First-principles data

r2SCAN gives Al₃BN₄ in Cm (remark: signs depend on the cell's orientation) a nonlinear optical coefficient d11 of 1.87 pm/V, a nonlinear optical coefficient d33 of -1.85 pm/V, a nonlinear optical coefficient d13 of 1.08 pm/V, a nonlinear optical coefficient d32 of 0.83 pm/V, a nonlinear optical coefficient d31 of 0.63 pm/V and a nonlinear optical coefficient d12 of -0.44 pm/V.